formula  symmetry  system  method  remark  result
C₆FI₂N₃O₆  C2, monoclinic  under an applied pressure of 1 GPa  HSE06+D3  -  a-axis lattice constant 10.50 Å; cell parameter along the b axis 8.558 Å; cell parameter along the c axis 6.253 Å; density 2.892 g cm⁻³; average nearest-neighbor distance 1.371 Å; shortest C nearest-neighbour distance 1.310 Å
Ta2Nb2Ru5Co  C2/m  -  DFT-PBEsol  doubtful: it relaxed to a cell whose proportions differ from the given one's by over 8%  mean atomic volume 14.8 Å^3/atom